Computed values

formula & case & functional & length of the new C-Mg bond in the product [Å] \\
\hline
MgF2(110) & ligand transfer F* + Al(CH3)3 → CH3* + AlF(CH3)2, which hands CH3 to a top Mg atom (originally bonded to 5 F), 1.58 nm² cell & r2SCAN+rVV10 & 2.26 \\